Computed values

compound & symmetry & case & method & remark & result \\
\hline
the reaction Si2H6* → 2 SiH3* on Ru(0001) precovered with 1.9 acac per nm² & - & 1.59 nm² cell, acac: acetylacetonate & harmonic transition-state theory on r2SCAN+rVV10//rev-vdW-DF2 & the same calculation in rev-vdW-DF2 missed its lab check on clean surfaces' barriers; an adsorbate has partly split; it may split as it lands; the barrier may be too high, as the path starts above the reactants' lowest state; an earlier saddle may be higher & log₁₀ of the forward rate constant k_f (s⁻¹) at 200 °C 2.5; log₁₀ of the forward rate constant k_f (s⁻¹) at 300 °C 4.3; log₁₀ of the forward rate constant k_f (s⁻¹) at 400 °C 5.5 \\
hydrogen-passivated Ge(100)-2×1 surface with a single H on every dimer atom & - & C atom (in C4H13N2Si; bonded to 3 H and N; one of 4 alike) of the adsorbed product of the step Ge-H* + SiH(NMe2)3 → Ge-SiH(NMe2)2* + HNMe2, adsorbed at an areal density of 0.78/nm² & r2SCAN+rVV10 & the product may have lower forms & shortest C–H bond length 1.09 Å; d_max(C–H) 1.10 Å; r(C-N) 1.45 Å; z coordinate relative to the highest non-hydrogen atom of the slab without adsorbate 2.0 Å \\
4H-SiC & - & substitutional vanadium on the silicon site neighboring substitutional germanium on the silicon site, 4H polytype, charge 0, spin 1/2, on the hexagonal site of Si and the quasi-cubic site of Si, about Cs symmetry, nucleus: Ge with 4 C at 1.95 to 1.97 Å, part of the defect, 3.14 Å from the atom with the most spin & HSE06 & the isotropic part lacks core polarization & ⁷³Ge Fermi contact hyperfine interaction -0.52 MHz; ⁷³Ge dipolar hyperfine constant T (A∥ = a_iso + 2T) 0.16 MHz \\
InSb (F-43m) with Zn on 6.25% of the In sites (9.0×10²⁰ cm⁻³) & - & periodic array of neutral dopants, at the undoped r2SCAN+rVV10 lattice & r2SCAN & not checked against measurements & change in the Fermi level's distance below the VBM on including SOC (rigid bands of the undoped host holding as many holes) 0.196 eV \\
amorphous Ga-Zn oxide (Ga:Zn = 5:1) & - & Ga atom (bonded to 4 O; 3.91 Å from the defect) at interstitial H (charge -1; as H on metal; nearest metals Ga at 1.6 Å, Ga at 2.3 Å, Ga at 2.6 Å, Ga at 3.0 Å and Ga at 3.2 Å) & r2SCAN & such values missed their lab check; a learned potential made the glass; usually not the lowest form at this charge & ⁷¹Ga quadrupolar coupling constant C_Q -20.4 MHz; η (EFG) 0.23 \\
gaseous AlMe2Br & - & name: bromodimethylaluminium & G0W0@ωB97X-D3(BJ)//ωB97X-D3(BJ) & not checked against measurements & E_B of occupied level 2 (numbered from the HOMO, degenerate levels grouped) 10.9 eV; E_B of occupied level 3 (numbered from the HOMO, degenerate levels grouped) 11.3 eV; E_B of occupied level 4 (numbered from the HOMO, degenerate levels grouped) 13.9 eV; E_B of occupied level 5 (numbered from the HOMO, degenerate levels grouped) 14.2 eV; E_B of occupied level 6 (numbered from the HOMO, degenerate levels grouped) 14.4 eV; E_B of occupied level 7 (numbered from the HOMO, degenerate levels grouped) 22.3 eV \\
ScF3(100) at its sixfold site & - & reaction Sc* + 3 F* + 3 Si(CH3)3(OCH3)(g) → Sc vacancy + Sc(OCH3)3(g) + 3 SiF(CH3)3(g) at a top Sc atom (originally bonded to 6 F), 1.62 nm² cell & rev-vdW-DF2//r2SCAN+rVV10 & r2SCAN+rVV10 missed its lab check on which materials etch; includes a rearrangement of the surface; the vacancy's form may be peculiar to r2SCAN+rVV10 & energy of the overall reaction per atom removed 4.37 eV \\
HfZrO₄ & Pc, #7 & titanium–fluorine defect pair (Ti_Hf–F_O), polar orthorhombic phase, Hf and Zr in alternate (001) planes, charge -1, spin 1, on the O site with 2 Hf and 1 Zr at a mean 2.11 Å, about C1 symmetry, nucleus: O with 2 Zr at 2.11 to 2.18 Å, 1 Ti at 2.16 Å and 1 Hf at 2.17 Å, 2.16 Å from the atom with the most spin & DD-PBE0 on HSE06 geometries & - & isotropic hyperfine interaction with the oxygen-17 nucleus 2.34 MHz; axial component of the ¹⁷O hyperfine tensor, (A∥ − A_iso)/2 0.59 MHz; ¹⁷O quadrupole coupling constant -1.20 MHz; site spin magnetisation (Voronoi-cell integration) 0.032 electrons \\
a free-standing (0001) film of 7 cation layers cut from wurtzite (P63mc) AlN & - & 2×2 cell, with 3 × (OH⁻ added on the positive face and H⁺ added on the negative face), doped with 1 Y for Al per 33 Å² cell, dopants in the middle layers & r2SCAN+rVV10 & not checked against measurements; sensitive to the arrangement of H; the k-mesh can miss a band edge & ionisation energy E_I on the P+ side 5.38 eV; ionization potential (IP) of the negative polar face 3.69 eV; electron affinity χ of the positively poled surface 2.47 eV; χ (P⁻ surface) 0.79 eV; computed bandgap energy (counting any surface states) 2.91 eV \\
Mo & Im-3m & ordered alloy with Ru on 1 of 16 Mo sites, neutral Mo15Ru cell of symmetry Pm-3m, in tension along [100], other stresses relaxed & r2SCAN & - & ε_trans (⊥ load, ⊥ [010]) at ε_axial = +1% -0.3 %; ε_trans (⊥ load, ⊥ [010]) at ε_axial = +2.5% -0.6 %; ε_trans (⊥ load, ⊥ [010]) at ε_axial = +5% -1.3 %; ε_trans (⊥ load, ⊥ [010]) at ε_axial = +7.5% -1.9 %; ε_trans (⊥ load, ⊥ [010]) at ε_axial = +10% -2.6 %; ε_trans (⊥ load, ⊥ [010]) at ε_axial = +11.2% -3.0 % \\
gaseous SiF(NH2)3 & - & name: triaminofluorosilane & binary-encounter-Bethe (BEB) theory on G0W0 levels//ωB97X-D3(BJ) & this method missed its lab check & σ_max (total electron-impact ionization) 12.1 Å² \\
the aqueous equilibrium [Zr(OH)4(H2O)2] + C4H7NO4 ⇌ [Zr(C4H5NO4)(OH)2(H2O)2] + 2 H2O & - & ligand, in any protonation state: iminodiacetate & ωB97M-V/SMD//B3LYP-D4 with 12 explicit outer waters & not checked against measurements, and ωB97M-V/SMD's mean absolute error on binding constants is 2.5 log units & log_10 K (25 °C) 11.4; standard Gibbs energy of reaction (Δ_rG°) at 25 °C -65.3 kJ/mol \\